Compound; Symmetry; Theory; Remark; Highest phonon wavenumber at q = 0 (without LO–TO splitting) [1/cm]
cesium tin triiodide; I4/mcm; MACE-MPA-0 (machine-learned potential); without LO-TO splitting; 106